DFT results

DFT (PBEsol) predicts that wurtzite GaN [P63mc] has a Debye temperature (elastic) of 618.9 K. Experiment gives it a Debye temperature of 600 K (298 K).
DFT (LDA) predicts that AgCuGa2Se4 [I-4] (at 6 GPa) has a softest optical mode frequency at q = 0 (negative if unstable) of 29.28 cm⁻¹.
DFT (PBEsol) gives Ca2Pb3O8 [C2/m] (remark: without LO-TO splitting) a top zone-centre optical mode of 541 cm⁻¹.
DFT (LDA) gives ordered Zn2Sn0.5Si0.5O4 [I-4] an effective mass of electrons of 0.26 m0.
rVV10 gives SnPbGe2Te6 [P312] a formation energy per atom of -0.13 eV per atom.
DFT (PBEsol) predicts that Co2PtPd [P4/mmm] has a volume of 12.8 Å3/atom.
hybrid DFT (HSE06) gives ordered Si0.875Ge0.125 [P-43m] (remark: doubtful: it includes the strain energy of another functional's geometry) a ΔH_mix from the Fd-3m end members Ge and Si of 5.628 meV per atom.
hybrid DFT (HSE06) gives MgLu2N [P63/mmc] (remark: doubtful: it includes the strain energy of another functional's geometry) a formation energy per atom of -0.85 eV per atom.
DFT (r2SCAN) gives ScInS3 [R3c] (on the lattice of ScBiS3) a ⟨dNN⟩ of 2.640 Å and a ⟨dNN⟩ (In site, 6-fold coordination) of 2.734 Å.
r2SCAN+D3(BJ) gives SnPt3Te8 [C2/m] a volume of 26.5 Å3/atom.
DFT (LDA) predicts that MoNiCu [P-6m2] has a formation energy per atom of 0.00 eV per atom.
DFT (PBEsol) predicts that TaNS [C2/m] (remark: doubtful: it relaxed to a cell whose proportions differ from the given one's by over 8%) has a calculated Eg^dir of 1.189 eV.
hybrid DFT (HSE06) predicts that Li6YLuAs4 [C2/m] has a softest optical mode frequency at q = 0 (negative if unstable) of 86.34 cm⁻¹.
DFT (PBEsol) gives NaCuC2 [P4/mmm] (remark: without LO-TO splitting) a top zone-centre optical mode of 1967 cm⁻¹.
DFT (PBEsol) gives ZnNi4AlP [P4/mmm] a formation energy per atom of -0.47 eV per atom.
DFT (PBEsol) predicts that KMgAsCl6 [P312] has a formation energy per atom of -1.43 eV per atom.
r2SCAN+rVV10 predicts that Ca2PdNiZn [Imm2] (at 10 GPa) has a DOS within ~0.2 eV of EF of 0.430 states/eV per atom.
MACE-MPA-0 (machine-learned potential) predicts that LaEr2Ga [P4/mmm] has a B0 of 47 GPa.
DFT (r2SCAN) predicts that Mn2IrGe [P4/mmm] has a total magnetic moment per atom of 1.82 μB/atom.
OFR2 predicts that ScAu4Al [F-43m] has a volume of 18.5 Å3/atom.
DFT (r2SCAN) gives HgZn2S3 [R3m] a volume of 21.6 Å3/atom.
SevenNet-0 (machine-learned potential) gives Mn4Fe2Si5Ge [Imm2] a volume of 13.9 Å3/atom.
AM05 predicts that Sc3Bi2Se [Immm] has a DOS within ~0.2 eV of EF of 0.422 states/eV per atom.
r2SCAN+D3(BJ) predicts that Hf2TiSe6 [C2/m] has a crystallographic density Dx of 6.707 g/cm³, a ⟨dNN⟩ of 2.607 Å, an a of 13.87 Å, a cell parameter along the b axis of 3.690 Å, a c-axis length of 8.869 Å and a cell angle beta (conventional cell) of 106.6 degrees.
MACE-MPA-0 (machine-learned potential) gives TaNi5 [P-62m] (-1.5% uniaxial strain along [0001]) a volume of 11.8 Å3/atom.
rev-vdW-DF2 predicts that Nb2Ge [P4/nmm] has a DOS within ~0.2 eV of EF of 0.558 states/eV per atom.
DFT (r2SCAN) predicts that Gd2YAg2Al [I4mm] has a formation energy per atom of -0.33 eV per atom.
DFT (PBEsol) gives CoGe2 [Cmce] (+0.75% biaxial strain in the (001) plane) a DOS within ~0.4 eV of EF of 0.456 states/eV per atom, an E(ε) − E(0) of 1.324 meV per atom and an average in-plane stress (σxx + σyy)/2 (tensile > 0) of 2.021 GPa.
DFT (PBEsol) gives Ti4Ir3PtGe4 [P-43m] an aggregate compressional wave velocity VP of 4.806 km/s, a speed of sound (shear waves, polycrystal) of 2.109 km/s and a Debye temperature (elastic) of 275.1 K.
DFT (PBEsol) gives BaZrIr [P4/nmm] a B0 of 51 GPa.
DFT (PBEsol) gives SrRu2O6 [P-31m] (-1.5% biaxial strain in the (0001) plane) a softest optical mode frequency at q = 0 (negative if unstable) of 108.0 cm⁻¹.
DFT (LDA) gives NaLiMgS2 [I-4m2] an effective mass of electrons of 0.30 m0.